DFT results

r2SCAN+U gives a random alloy of Gd0.5Ca0.5TiO3 (Pnma) an average Gd–O nearest-neighbor distance of 2.46 Å and an average Ca–O nearest-neighbor distance of 2.51 Å.
DFT-r2SCAN predicts that a randomly substituted solid solution of Ta3B1.5Ga0.5 (P4/mbm) has an average first-neighbour B–B interatomic distance of 1.97 Å, an average B–Ga nearest-neighbor distance of 2.16 Å and an average first-neighbour Ga–Ga interatomic distance of 2.29 Å.
r2SCAN+U predicts that a randomly substituted solid solution of (VxIn1−x)2O3 (x = 0.875) (C2/c) has an average V–O nearest-neighbor distance of 2.03 Å and an average In–O nearest-neighbor distance of 2.16 Å.
r2SCAN+rVV10 predicts that a random alloy of In0.892Ga0.108P (F-43m) has an average In–P nearest-neighbor distance of 2.55 Å and an average Ga–P nearest-neighbor distance of 2.39 Å.